Formula; Space group; System; Theory; Remark; Result
CrRh; Pmma, #51; +1.8% shear strain between [010] and [001]; DFT (r2SCAN); -; "density of electronic states g(E) within roughly 0.2 eV on either side of the Fermi level 1.018 states/eV per atom; Fermi velocity averaged over the Fermi surface 3.525 10⁵ m/s; energy difference ΔE with respect to the unstrained lattice 1.390 meV/atom; shearing stress 1.971 GPa"
Au3AgSn3; Cm, #8; +1% biaxial strain in the (100) plane; DFT-PBEsol; -; "density of electronic states g(E) within roughly 0.2 eV on either side of the Fermi level 0.364 states/eV per atom; energy difference ΔE with respect to the unstrained lattice 1.166 meV/atom; average in-plane normal stress (+ tensile, − compressive) 0.874 GPa"
Sn3Te4; R-3m; on the lattice of Pt3Te4; DFT (LDA); -; density of electronic states g(E) within roughly 0.2 eV on either side of the Fermi level 0.309 states/eV per atom
TaMnAl2; P4/mmm, #123; -; hybrid DFT (HSE06); doubtful: it relaxed to a cell whose proportions differ from the given one's by over 8%; "density of electronic states g(E) within roughly 0.2 eV on either side of the Fermi level 0.371 states/eV per atom; spin polarization ratio near the Fermi energy -37.39 %; VRH shear modulus G 72.58 GPa; polycrystalline Young's modulus (Hill) 178.2 GPa; elastic tensor component C11 267.1 GPa; elastic tensor component C12 24.84 GPa"
Pd2Sn3; P63/mmc; -4.5% biaxial strain in the (10-10) plane; AM05; -; density of electronic states g(E) within roughly 0.2 eV on either side of the Fermi level 0.318 states/eV per atom
NbAg8; I4/mmm, #139; -; DFT-PBEsol; -; "density of electronic states g(E) within roughly 0.2 eV on either side of the Fermi level 0.702 states/eV per atom; VRH shear modulus G 30.25 GPa; polycrystalline Young's modulus (Hill) 84.03 GPa; elastic tensor component C11 162.8 GPa; elastic tensor component C12 86.92 GPa; elastic tensor component C13 124.6 GPa"
CoAgPtNiAl4; Pmmm, #47; -; DFT (LDA); -; "density of electronic states g(E) within roughly 0.2 eV on either side of the Fermi level 0.447 states/eV per atom; largest local spin magnetic moment μ_spin 0.000 μB"
La2Au6Al; P-3m1, #164; -0.8% uniaxial strain along [0001]; DFT (r2SCAN); -; "density of electronic states g(E) within roughly 0.2 eV on either side of the Fermi level 0.405 states/eV per atom; energy difference ΔE with respect to the unstrained lattice 0.241 meV/atom; σ_uniaxial (tensile > 0) -0.521 GPa"
Fe2S3; C2/m, #12; -; DFT (LDA); -; "density of electronic states g(E) within roughly 0.2 eV on either side of the Fermi level 0.913 states/eV per atom; spin polarization ratio near the Fermi energy -37.99 %; largest local spin magnetic moment μ_spin 2.425 μB"
MoRu8; I4/mmm, #139; -; DFT (r2SCAN); -; density of electronic states g(E) within roughly 0.2 eV on either side of the Fermi level 1.029 states/eV per atom
BaNbB4; P6/mmm; -; HSE03; -; density of electronic states g(E) within roughly 0.2 eV on either side of the Fermi level 0.262 states/eV per atom
TiIrCu4; F-43m, #216; -1.2% biaxial strain in the (001) plane; DFT (LDA); -; "density of electronic states g(E) within roughly 0.2 eV on either side of the Fermi level 0.736 states/eV per atom; energy difference ΔE with respect to the unstrained lattice 4.291 meV/atom; average in-plane normal stress (+ tensile, − compressive) -4.955 GPa"
Mo2RhCo; P4/mmm, #123; -; HSEsol; -; "density of electronic states g(E) within roughly 0.2 eV on either side of the Fermi level 0.397 states/eV per atom; Fermi velocity averaged over the Fermi surface 8.528 10⁵ m/s"
La3Au2Ga2; C2/m, #12; -; r²SCAN+SOC; -; density of electronic states g(E) within roughly 0.2 eV on either side of the Fermi level 0.692 states/eV per atom
Nb2TiMo; P4/mmm, #123; +1% uniaxial strain along [001]; DFT-PBEsol; -; "density of electronic states g(E) within roughly 0.2 eV on either side of the Fermi level 1.335 states/eV per atom; Fermi velocity averaged over the Fermi surface 3.982 10⁵ m/s; energy difference ΔE with respect to the unstrained lattice 0.472 meV/atom; σ_uniaxial (tensile > 0) 1.643 GPa"
Ta2W3; I4/mmm, #139; -; HSEsol; -; density of electronic states g(E) within roughly 0.2 eV on either side of the Fermi level 0.451 states/eV per atom